Simulation summary

Crystal	Symmetry	System	Functional	Remark	net magnetic moment of the vacancy supercell relative to the pristine supercell [μB]
orthorhombic HfPbO3	#55	neutral O vacancy (VO)	DFT (r2SCAN)	-	0.00
Hf6ScLu7N14	#148	neutral N vacancy (VN)	DFT (PBEsol)	-	0.00
Al2MgN2	#194	neutral N vacancy (VN)	DFT (r2SCAN)	-	0.00
Hf2Mn3N5	#166	neutral N vacancy (VN)	DFT (r2SCAN)	-	0.03
ZrLi2N2	#164	neutral N vacancy (VN)	DFT (r2SCAN)	-	0.00
Sn13Cu3Pd10Zr13	#1	neutral Zr vacancy (VZr)	DFT (r2SCAN)	-	0.00
Ti17NiN18	#123	neutral N vacancy (VN)	DFT (r2SCAN)	-	0.00
K4Be3O5	C2/c	neutral Be vacancy	DFT (r2SCAN)	-	0.00
KPb2BiSe4	R-3m	neutral Pb vacancy	DFT (r2SCAN)	-	0.00
BeRuDyB	#19	neutral Dy vacancy (VDy)	DFT (r2SCAN)	4f moments left out	0.00
Ac5BaTe8	#82	neutral Te vacancy (VTe)	r2SCAN+rVV10	-	0.00
chalcopyrite BeSiN2	-	neutral N vacancy (VN)	DFT (r2SCAN)	-	1
GeSi7	P63mc	neutral Si vacancy	DFT (r2SCAN)	-	0.00
Ga2Cu2Li4Cs4Se5S3	#5	neutral Ga vacancy (VGa)	DFT (r2SCAN)	-	3
LiMgAl4V6O16	R3m	neutral O vacancy	DFT (r2SCAN)	-	-0.01
In3Pt2	#156	neutral Pt vacancy (VPt)	DFT (r2SCAN)	-	0.00
ZnThAsN	#166	neutral N vacancy (VN)	DFT (r2SCAN)	unsure	0.00
PdKSe	#14	neutral Se vacancy (VSe)	DFT (r2SCAN)	-	0.01
NZP-type SrTi4P6O24	-	neutral O vacancy (VO)	r2SCAN+U	-	0.00
Ga2Mg2Se5	#164	neutral Se vacancy (VSe)	r2SCAN+rVV10	-	0.00
Mg2Ni2Ta2O9	P3c1	neutral O vacancy	r2SCAN+U	-	0.00
NiFeSb6	#201	neutral Ni vacancy (VNi)	DFT (r2SCAN)	-	0.00
NbMo2Ga2B4	Immm	neutral Ga vacancy	DFT (r2SCAN)	-	0.00
Ti4Ge2N3	#194	neutral Ge vacancy (VGe)	DFT (r2SCAN)	-	0.00